[DFT-LDA] MoTe2, sheet, +1.5% uniaxial strain along a shortest lattice vector: vacuum work function = 4.7 eV